Computed values

- RbCuMoCl6 (C2): r²SCAN+U+rVV10 magnitude of the Cu quadrupole coupling constant 88.9 MHz, highest ν_NQR(Cu) 44.5 MHz, V_zz(Mo) 2.49 ×10²¹ V/m², Mo quadrupolar asymmetry parameter η_Q 0.00, magnitude of the Mo quadrupole coupling constant 1.33 MHz, highest ν_NQR(Mo) 0.398 MHz
- Sr3Pt2Sb3 (Cmcm), 121Sb Mössbauer spectrum: r²SCAN+rVV10 average isomer shift relative to InSb 0.77 mm/s
- Cu2CoSnSe4 (I-42m): r²SCAN shifted to the HSE06 gap calculated onset–gap separation (E_onset − E_gap) 0.04 eV, E_onset (direct absorption, α = 10/μm) 1.37 eV, optical absorption coefficient for vertical transitions at a wavelength of 589 nm 32 per μm, η_max of an ideal 0.5 μm thick solar cell (direct transitions only) 30.7 %
- Cs3NaNp2Se6 (C2/m): r²SCAN+rVV10 formation energy -1.62 eV per atom